First-principles data

Calculations on NbPdP₈ [P3̄1c, no. 163] with DFT-PBEsol yield a magnetization M of 0.00 μB/atom. With DFT-r2SCAN, we obtain for MgIrSb [F-43m] a magnetization M of 0.00 μB/atom. Calculations on Mo2Al3Si [C2] with DFT-PBE yield a magnetization M of 0.00 μB/atom. Calculations on HfZrI₄ [Pm, no. 6] with DFT-HSE06 yield a magnetization M of 0.00 μB/atom.